## La2PdCu3 (space group Pmma), (210) surface
r²SCAN results
γ_surf: 1.0 J/m²

## tetragonal Nb4NiSi (space group No. 124), (110) facet, spin-restricted
r²SCAN results
γ_surf: 2.7 J/m²

## monoclinic ordered GeTe0.5S0.5 (space group No. 11)
HSE06 results
theoretical smallest valence-to-conduction band separation at the same k-point: 1.00 eV
theoretical band gap with SOC: 0.67 eV

## cubic Zr2TcIn (space group No. 225)
r2SCAN+rVV10 results
remark: with most of the surface rearranged
area-weighted mean surface energy from the Wulff construction: 1.75 J/m²
Wulff area ratio A_{hkl}/A_total for the dominant form: 46 %
degree of flatness of the equilibrium particle shape: 1
degree of elongation of the equilibrium particle shape: 1
equilibrium crystal shape (ECS) sphericity Ψ: 0.96
formation energy E_f of 5 nm NPs: -0.042 eV atom⁻¹